Simulation summary

transition-state theory on rev-vdW-DF2//r2SCAN+rVV10 (no better than guessing on published processes) predicts that the initial uptake of bis(2,4-dimethylpentadienyl)ruthenium after the inhibitor acetic acid (100 Pa; a full layer wherever it stays) on bare Ru(0001) versus amorphous Si3N4 with surface densities of 4.3 nm⁻² NH2 and 4.3 nm⁻² NH (gas-phase precursor at a pressure of 10 Pa) (remark: this method missed its lab check on sticking probabilities; first steps on ideal surfaces, not a film's selectivity; one patch of a glass that a learned potential made; the slab has a lower form; this approach missed its lab check on selectivity; uptake on Ru(0001) is rough; uptake on Si3N4 is rough) has a decadic logarithm of the uptake rate ratio r(Ru(0001))/r(Si3N4) at 150 °C of -14.8, a decadic logarithm of the uptake rate ratio r(Ru(0001))/r(Si3N4) at 250 °C of -12.1 and a decadic logarithm of the uptake rate ratio r(Ru(0001))/r(Si3N4) at 350 °C of -10.2.